Computed values

gadolinium pyrogermanate (Gd2Ge2O7) (space group P1), (1 0 0) face / r²SCAN (remark: perhaps lowered by a distortion) / surface energy σ 1.0 J/m^2
Ti2GeO6 (1 0 0) surface (space group I4_1/amd) / r2SCAN+rVV10 / surface energy σ 1.1 J/m^2
Ru3Sn4Sb3 (2 1 1) surface (space group Im-3m) / r²SCAN / surface energy σ 1.0 J/m^2
NaGeTaO5 (2 0 -1) surface (space group C2/c) / r2SCAN+rVV10 / surface energy σ 1.2 J/m^2
Y4GaSe3 (0 1 0) surface (space group Cmcm) / r²SCAN / surface energy σ 0.5 J/m^2
SrCaMn2Bi2H2 (01-13) surface (space group P3m1) / r²SCAN (remark: may be polar) / surface energy σ 0.6 J/m^2
Nb5C4N (3 1 0) surface (space group I4/m) / r²SCAN / surface energy σ 1.5 J/m^2
Cd2In6Sn2AsP9 (space group C2), (401) surface / r2SCAN+rVV10 / surface energy σ 0.9 J/m^2
LiAlCr4O8 (1 0 0) surface (space group F-43m) / r2SCAN+U (remark: may be polar) / surface energy σ 1.5 J/m^2
La3Se4 (1 0 0) surface (space group I-43d) / r²SCAN / surface energy σ 0.6 J/m^2
Cd2Si2AsP3 (1 0 1) surface (space group C2) / r²SCAN / surface energy σ 0.8 J/m^2
Mg2Cd2InAsSe4 (11-20) surface (space group R3m) / r²SCAN / surface energy σ 0.5 J/m^2
BiScTe3 (0 1 0) surface (space group C2/c) / r2SCAN+D4 / surface energy σ 0.3 J/m^2
Ni7Pt (space group Fm-3m), (100) surface / r²SCAN / surface energy σ 2.4 J/m^2
Fe3Cu2Au3 (space group P4/mmm), (104) surface / r²SCAN / surface energy σ 1.5 J/m^2
Ba2La2MgTi3O12 (11-26) surface (space group R-3) / r²SCAN / surface energy σ 1.1 J/m^2
CdGe4Si4S (space group R3m), (0001) surface / r²SCAN / surface energy σ 0.8 J/m^2
Mg4HgCd2ZnSb16 (space group I222), (100) surface / r2SCAN+rVV10 (remark: may be polar) / surface energy σ 0.7 J/m^2
CdIn2PbP4 (space group I-4), (100) surface / r2SCAN+rVV10 / surface energy σ 0.8 J/m^2
Zn4Ga5Al3O16 (space group R-3m), (10-11) surface / r²SCAN (remark: may be polar) / surface energy σ 1.7 J/m^2
NaPd4Sn4 (space group I4/m), (110) surface / r²SCAN / surface energy σ 0.6 J/m^2
InGa3S4 (0001) surface (space group P6_3/mmc) / r2SCAN+rVV10 / surface energy σ 0.1 J/m^2
ZnGaGeN3 (0 1 1) surface (space group C222_1) / r²SCAN / surface energy σ 2.0 J/m^2
Ti3Fe4SiTe2 (10-13) surface (space group P3m1), non-spin-polarized / r2SCAN+rVV10 (remark: may be polar) / surface energy σ 2.3 J/m^2
Ca4HfTi3Si4O20 (1 1 0) surface (space group P-1) / r²SCAN / surface energy σ 0.8 J/m^2
Au3Hg (0 1 5) surface (space group Pmma) / r²SCAN / surface energy σ 0.6 J/m^2
CaScAuB3C3Bi (01-18) surface (space group R3) / r²SCAN / surface energy σ 1.1 J/m^2
WTeI (3 1 1) surface (space group F-43m) / r2SCAN+rVV10 (remark: may be polar) / surface energy σ 0.4 J/m^2
CsRb2Ta3O6(BO3)2 (space group Amm2), (100) surface / r²SCAN / surface energy σ 0.9 J/m^2
Te4S (space group P3221), (10-11) surface / r2SCAN+rVV10 / surface energy σ 0.3 J/m^2
monoclinic Co4Al13 (1 1 -1) surface (space group C2/m), non-spin-polarized / r²SCAN / surface energy σ 1.4 J/m^2
InGeTe2 (21-34) surface (space group R-3m) / r2SCAN+rVV10 / surface energy σ 0.4 J/m^2